DFT results

Ru(0001) surface with a monolayer of hydrogen adsorbed at fcc hollow sites, surface Ru atom (bonded to 2 H and 9 Ru, and to Si of the adsorbate; 0.1 Å above the adsorbate-free surface's top heavy atom; one of 2 alike) beside intact adsorbed SiCl2, coverage 0.99 per nm² by r2SCAN+rVV10 (remark: a bond of the surface opens) → interatomic distance between bonded Ru and H atoms 1.79 Å, shortest Ru–Ru bond length 2.67 Å, longest Ru–Ru bond length 2.75 Å, distance from surface Ru to the bonded Si atom of the adsorbate 2.32 Å